We ran r2SCAN on InGa5N6 (P3m1) (remark: doubtful: two programs disagree under PBEsol) and found that its formation enthalpy is -0.5 eV/atom.
We ran PBEsol on orthorhombic RuSi (ruthenium monosilicide) (Pnma) and found that its density of electronic states g(E) within roughly 0.2 eV on either side of the Fermi level is 0.661 states/eV per atom, its Voigt–Reuss–Hill shear modulus is 112.1 GPa, its polycrystalline Young's modulus (Hill) is 291.2 GPa, its Poisson's ratio from the Hill-averaged bulk and shear moduli is 0.299, its longitudinal wave velocity of the polycrystalline aggregate is 6.962 km s⁻¹ and its polycrystalline shear wave velocity is 3.727 km s⁻¹.
We ran r2SCAN on rhombohedral Ca2RhPt3 (R-3m) and found that its lowest optical phonon frequency at Γ (imaginary shown as negative) is 79.37 cm⁻¹.
We ran r2SCAN on orthorhombic Ta3Mo (Immm) (remark: without LO-TO splitting) and found that its highest Γ-point phonon frequency is 213 cm⁻¹.
When tetragonal SrCoSi (P4/nmm) is calculated with r2SCAN, the density of electronic states g(E) within roughly 0.2 eV on either side of the Fermi level is 0.511 states/eV per atom.
When rhombohedral Cs5CuSb2 (R-3m) is calculated with LDA, the theoretical band gap is 0.9 eV.
We ran r2SCAN on rhombohedral KNbO2 (R3m) and found that its theoretical density is 5.351 g/cm^3, its avg. NN distance r_NN is 2.267 angstrom, its unit-cell parameter a is 3.004 angstrom, its c-axis length is 19.53 angstrom and its average distance from the K site to its 6 nearest neighbors is 2.623 angstrom.
When tetragonal MgSc3Co2 (P4/mmm) is calculated with HSE06, the cell volume per atom is 19 Å^3/atom.
We ran PBEsol on orthorhombic copper germanide (+1.5% (001) biaxial strain) and found that its density of electronic states g(E) within roughly 0.2 eV on either side of the Fermi level is 0.264 states/eV per atom and its average of the two in-plane principal stresses (tension taken as positive) is 2.663 GPa.
We ran MACE-MPA-0 (machine-learned potential) on tetragonal CaAuZn2Si (I4mm) (remark: without LO-TO splitting) and found that its highest Γ-point phonon frequency is 300 cm⁻¹.
We ran HSE06 on cubic Na4Ba3SrAs4 (P-43m) and found that its longitudinal wave velocity of the polycrystalline aggregate is 3.530 km s⁻¹, its polycrystalline shear wave velocity is 1.861 km s⁻¹ and its Debye temperature (elastic) is 191.3 K.
When rhombohedral In2Al5As4P3 (R3m) is calculated with SCAN+rVV10 (remark: doubtful: it includes the strain energy of another functional's geometry), the formation enthalpy is -0.5 eV/atom.